DFT (r2SCAN) run on ordered Ga0.75Al0.25P [P-43m], point defect I_P, ordered phase of the alloy finished: r_min(I–Al), charge state q = +2 = 2.72 Å, I displacement from the ideal lattice site, charge state +2 = 0.02 Å, r_min(I–Al), charge state q = 0 = 2.66 Å, I displacement from the ideal lattice site, charge state 0 = 0.06 Å
DFT (r2SCAN) run on ordered AlSb0.125As0.875 [F-43m], point defect I_As, ordered-alloy cell, site 4b, Al coordination number 4, mean interatomic distance to these Al atoms 2.48 Å finished: r_min(I–Al), charge state q = 0 = 2.80 Å, I displacement from the ideal lattice site, charge state 0 = 0.01 Å
r2SCAN+rVV10 run on ordered AlSb0.5As0.5 [P-4m2], point defect I_Sb, ordered phase of the alloy finished: r_min(I–Al), charge state q = +1 = 2.80 Å, I displacement from the ideal lattice site, charge state +1 = 0.05 Å, r_min(I–Al), charge state q = 0 = 2.63 Å, I displacement from the ideal lattice site, charge state 0 = 0.84 Å